{"compound": "Si0.5Ge0.5(100)-(2×1), with one Cl on each dimer atom", "system": "Ge2H6 adsorbed, 1.22 nm² cell", "method": "HSE06-D3(BJ)//r2SCAN+rVV10", "remark": "not checked against measurements; a lower, reacted state exists; one random arrangement of the alloy", "molecular adsorption energy (negative if bound) [eV]": -0.33}
{"compound": "a-Si3N4 surface bearing 4.3 NH2 groups and 4.3 NH groups per nm²", "system": "reaction N-H* + Hf(OtBu)4 → N-Hf(OtBu)3* + tBuOH (Hf(OtBu)4 = tetrakis(tert-butoxo)hafnium) at a full inhibitor layer of butanal (bound by butanal → C4H8O*; 0.9 per nm²), 1.16 nm² supercell", "method": "HSE06-D3(BJ)//r2SCAN+rVV10", "remark": "not checked against measurements; its edge-sharing tetrahedra may be unusually reactive; one patch of a glass that a learned potential made; the slab has a lower form", "reaction energy (from the separated reactants to the adsorbed products) [eV]": -1.41}
{"compound": "Ta(CH3)2Cl2 on N-terminated ε-TaN(10-11)", "method": "rev-vdW-DF2", "remark": "some starts fell apart, so it may be short-lived", "net Bader charge on the adsorbate [e]": -0.28, "work function change on adsorption (one adsorbate per 1.12 nm²) [eV]": 0.18, "highest harmonic wavenumber of the adsorbate [cm-1]": 3034}
{"compound": "S substituting for Si at the (114)[1-10] symmetric tilt grain boundary in C11b MoSi2", "system": "one solute atom per 0.81 nm²", "method": "r2SCAN", "remark": "not checked against measurements", "segregation energy from a substitutional site in bulk MoSi2 (negative if bound) (most stable site) [eV]": -1.34}
{"compound": "gaseous B(CF3)Cl2", "system": "name: dichloro(trifluoromethyl)borane", "method": "ωB97M-V//ωB97X-D3(BJ)", "remark": "not checked against measurements", "vertical electron affinity [eV]": 0.43, "adiabatic electron affinity [eV]": 1.01, "anion vertical detachment energy [eV]": 1.94}
{"compound": "bare Ru(0001)", "system": "reaction [C2H2N3]H* + Hf(NMe2)4 → [C2H2N3]Hf(NMe2)3* + HNMe2 (Hf(NMe2)4 = tetrakis(dimethylamido)hafnium) at a full inhibitor layer of 1,2,4-triazole (bound by triazole → C2H3N3*; 3.8 per nm²), 1.57 nm² cell", "method": "r2SCAN+rVV10", "reacting H-N distance at the transition state (shorter of two) [Å]": 1.29, "reacting H-N distance at the transition state (longer of two) [Å]": 1.32, "reacting Hf-N distance at the transition state (shorter of two) [Å]": 2.27, "reacting Hf-N distance at the transition state (longer of two) [Å]": 3.41}
{"compound": "amorphous In-Ga-Zn oxide (In:Ga:Zn = 3:1:2)", "system": "O atom (bonded to 3 In and 1 Zn; 3.97 Å from the defect) at interstitial H (charge -1; as a hydroxyl; nearest metals Zn at 2.2 Å, In at 2.4 Å, In at 2.6 Å, In at 2.7 Å and Ga at 3.0 Å)", "method": "HSE06 on r2SCAN geometries", "remark": "such values missed their lab check; a learned potential made the glass; metals trap two of the electrons, and in HSE06 such forms are almost never as stable as charge +1; the sign means little, as η is near 1", "quadrupole coupling C_Q of ¹⁷O [MHz]": 1.89}
{"compound": "the gas-phase dissociative electron attachment e⁻ + AlMeBr2 → AlMeBr⁻ + Br", "method": "ωB97M-V//ωB97X-D3(BJ)", "remark": "not checked against measurements", "thermochemical threshold energy at 0 K [eV]": 2.66}
{"compound": "uncovered (110) face of tungsten", "system": "O atom (in ClMoO2; bonded to Mo, and to 2 W of the surface) of the adsorbed product of the step MoO2Cl2 → MoO2Cl* + Cl*, surface coverage 0.88 nm⁻²", "method": "PBEsol ΔSCF on r2SCAN+rVV10 geometries", "remark": "not checked against measurements; the product may have lower forms", "core-level O 1s binding-energy shift (relative to O bonded to Mo in gaseous MoO2Cl2, after adding the adsorbate-free surface's work function) [eV]": -2.68}
{"compound": "InGaZnO4 (amorphous, quench rate = 3 K/ps)", "system": "O atom (bonded to 2 Ga and 1 Zn; to 1 In, 2 Ga and 1 Zn without the defect; 2.52 Å from the defect) at an O vacancy (charge 0; the missing O was bonded to 3 Ga; nearest metals Ga at 1.7 Å, Ga at 1.9 Å, Ga at 2.4 Å, Ga at 2.8 Å and Zn at 3.3 Å)", "method": "HSE06 on r2SCAN geometries", "remark": "such values missed their lab check; a learned potential made the glass", "quadrupole coupling C_Q of ¹⁷O [MHz]": 4.34}
{"compound": "gas-phase reaction Sb(iBu)Cl2 → SbCl2 + iBu", "method": "ωB97M-V//PBE0-D3(BJ)", "bond dissociation enthalpy at 298 K [kJ/mol]": 239.1, "Gibbs energy of reaction at 298 K and 1 bar [kJ/mol]": 183, "Gibbs energy of reaction at 500 K and 1 bar [kJ/mol]": 143, "Gibbs energy of reaction at 700 K and 1 bar [kJ/mol]": 102}
{"compound": "the reaction Ir(C2H4)2(acac)(g) + 47/2 O3(g) → Ir(s) + 9 CO2(g) + 47/2 O2(g) + 15/2 H2O(g)", "system": "acac: acetylacetonate", "method": "ωB97M-V with measured sublimation enthalpies", "remark": "this method missed its lab check", "reaction enthalpy at 298 K [eV]": -96.36}
{"compound": "methylated amorphous SiO2 (a model of SiOCH), with 2.8 Si-CH3 and 1.4 OH per nm²", "system": "reaction [C2H3O2]* + Ru(acac)3 → acac* + [C2H3O2]Ru(acac)2 (Ru(acac)3 = tris(acetylacetonato)ruthenium) at a full inhibitor layer of acetic acid (bound by AcOH + OH* → C2H3O2* + H2O; 0.7 per nm²), 1.45 nm² cell", "method": "rev-vdW-DF2//r2SCAN+rVV10", "remark": "not checked against measurements; a higher saddle may lie on the way; an unconfirmed saddle; one patch of a glass that a learned potential made; the slab may have a lower form", "transition-state energy (relative to the separated reactants) [eV]": 1.49}
{"compound": "amorphous HfAl2O5", "system": "one He atom, at one cell's lowest site, centred 2.24 Å from the nearest atom of the undisturbed glass, closest contact He to O 2.31 Å", "method": "r2SCAN on r2SCAN+rVV10 geometries", "remark": "not checked against measurements; a learned potential made the glass", "solution energy (from the free gas, negative if bound) [eV]": 0.44}
{"compound": "bare Cu(111)", "system": "HfCl4 adsorbed on a full inhibitor layer of diethyl sulfide (bound by Et2S → C4H9S* + ½ H2; 2.7 per nm²), less one molecule per cell,, 1.48 nm² cell, gas at 10 Pa", "method": "transition-state theory on optB88-vdW//r2SCAN+rVV10", "remark": "not checked against measurements; with estimated vibrations", "log10 of the equilibrium fractional coverage by the intact molecule, ignoring reactions (250 °C)": -1.5}
{"compound": "gaseous InMe2(NMe2)⁻", "system": "doublet, anion of: (dimethylamido)dimethylindium", "method": "ωB97X-D3(BJ)", "In-C distance (center to ligand) [Å]": 2.219, "In-N distance [Å]": 2.142, "C-In-C angle [degrees]": 113, "C-In-N angle [degrees]": 104}
{"compound": "bare NiSi(010), in the setting Pnma, whose b is the shortest axis", "system": "Ga atom (in Cl2Ga; bonded to 2 Cl, and to 2 Si of the surface) of reacted GaCl3 (split into Cl2Ga (on Ni and Si) and Cl (on Si)), coverage 0.89 per nm²", "method": "r2SCAN+rVV10", "remark": "the thin slab distorts; the surface is metastable, as it has a lower form; other products may be lower", "shortest bond length Ga-Cl [Å]": 2.15, "longest bond length Ga-Cl [Å]": 2.36, "shortest bond length Ga-Si (to the surface) [Å]": 2.45, "longest bond length Ga-Si (to the surface) [Å]": 2.48, "height above the adsorbate-free surface's top heavy atom [Å]": 1.9}
{"compound": "wurtzite OZn", "space_group": "P63mc, #186", "system": "missing Zn atom complexed with Zn-site Ga, charge 0, spin 1/2, about C1 symmetry, nucleus: Zn with 4 O at 1.94 to 2.00 Å, 2.0 Å from the atom with the most spin", "method": "PBEsol on HSE06 geometries", "quadrupole coupling eQVzz/h of ⁶⁷Zn [MHz]": 11.5, "net spin on the atom (in its Voronoi cell) [electrons]": 0.013}
{"compound": "gas-phase dissociation allyl → CH2=C=CH2 + H", "system": "parent molecule: allyl radical", "method": "B2GP-PLYP-D3(BJ)//ωB97X-D3(BJ)", "remark": "not checked against measurements", "bond dissociation energy at 0 K [eV]": 2.36}
{"compound": "clean (110) facet of Mo", "system": "reaction Mo(PhEt)2 → C16H19Mo* + H* (by C-H scission; Mo(PhEt)2 = bis(ethylbenzene)molybdenum) at a full inhibitor layer of trimethoxy(propyl)silane (bound by Si(nPr)(OMe)3 → SiC5H13O2* + CH2O* + ½ H2; 2.0 per nm²), 1.54 nm² supercell", "method": "r2SCAN+rVV10", "remark": "an unconfirmed saddle", "reacting C-H distance at the transition state [Å]": 1.59, "reacting H-Mo distance at the transition state [Å]": 1.94, "reacting C-Mo distance at the transition state [Å]": 2.65}
{"compound": "the reaction CH3C(C)C(CH2)CH3* → CH3C(C)C(CH)CH3* + H* on Ru/Si-terminated CsCl-type RuSi(110)", "method": "optB88-vdW//rev-vdW-DF2", "remark": "the same calculation in rev-vdW-DF2 missed its lab check", "activation barrier from the adsorbed reactant [eV]": 0.86}
{"compound": "fluorinated alpha-Al2O3(0001), 15.3 F/nm²", "system": "reaction Al* + 3 F* + 2 Hhfac(g) → Al vacancy + AlF(hfac)2(g) + 2 HF(g) at a top Al atom (originally bonded to 3 O and 3 F), 1.37 nm² surface cell", "method": "HSE06-D3(BJ)//r2SCAN+rVV10", "remark": "r2SCAN+rVV10 missed its lab check on which materials etch", "overall reaction energy per atom removed [eV]": 3.57}
{"compound": "lone Ir ad-atom directly on TaC(100), with no layer in between", "system": "prior to any reaction with the substrate", "method": "PBEsol", "remark": "the same calculation in r2SCAN+rVV10 missed its lab check", "binding energy against the free atom (positive if bound) [eV]": 6.46}
{"compound": "wz-AlN:Mg,Hf with 25% Mg and 25% Hf as percentages of all cation sites", "system": "σ = 0, monodomain, single SQS configuration, Al24Mg12Hf12N48", "method": "r2SCAN+rVV10", "remark": "this method missed its lab check", "piezoelectric constant d33,f of a clamped film (along c) [pm/V]": 20.92}